| Formula | Space group | System | Method | Remark | Result | expt. |
|---|---|---|---|---|---|---|
| SbBN2 | P-3m1 | uniaxial [0001] strain of +3% | HSE06@PBE | - | calculated smallest direct gap 2.698 eV | - |
| CsCl-type GaRu | - | - | DFT (PBE) | - | bulk modulus 203 GPa | - |
| ordered Sc0.5In0.5N | R-3m | - | DFT (PBE) | - | static permittivity 48.8 | - |
| InGa5Sc2N8 | P-42m | -2% uniaxial strain along [001] | GFN1-xTB (tight binding) | - | energy relative to the unstrained cell 1.315 meV/atom; uniaxial stress, positive in tension -1.730 GPa | - |
| rock-salt SrTe | Fm-3m | (001) plane strained biaxially by -0.8% | DFT (PBEsol) | without LO-TO splitting | top optical phonon 129 cm⁻¹ | - |
| BiSbSe3 | P2/m | - | PBE+D3(BJ) | - | energy relative to the R3m order with 33% unlike pairs -2.866 meV/atom | - |
| ZnBeSe2 | P3m1 | sheared by +4.5% between the [0001] and [11-20] axes | r2SCAN meta-GGA | - | energy relative to the unstrained cell 4.195 meV/atom; shear stress 1.490 GPa | - |
| CsRbLi4Br6 | C2/m | - | DFT (PBE) | - | volume 29.4 Å³ per atom | - |
| HfNb4C5 | R-3m | - | r2SCAN meta-GGA | - | calculated band gap 0.00 eV | - |
| orthorhombic GeSe | - | - | MS2 | - | hole mass (harmonic mean over directions) 0.346 m_e | - |
| Ge5Si7 | Pmm2 | - | AM05 | doubtful | mean electron mass 0.28 electron masses | - |
| ordered Sc0.5Al0.5N | P4/mmm | (100) plane strained biaxially by +3% | DFT (PBE) | doubtful | mean electronic relative permittivity 9.458; long-wavelength refractive index (mean over directions) 3.075 | - |
| Mn2Y2Se7 | Fd-3m | - | DFT-LDA | not the ground state | density of states within about 0.4 eV of the Fermi level 0.312 states/eV per atom; spin polarisation near the Fermi level 28.23 %; largest spin moment on one atom 3.452 μB | - |
| tetragonal perovskite TiBaO3 | - | uniaxial [100] strain of -0.5% | GLLB-SC | doubtful | hole mass (harmonic mean over directions) 1.344 m_e | - |
| GaZn2CuSe4 | R3m | under biaxial strain of +2% in the (0001) plane, other dimensions fixed | DFT-LDA | - | calculated band gap 0.00 eV | - |
| fluorite-type SiO2 | - | - | HSEsol | - | calculated band gap 3.45 eV | SiO2 (quartz, P3121): band gap 9.0 eV (approximate) |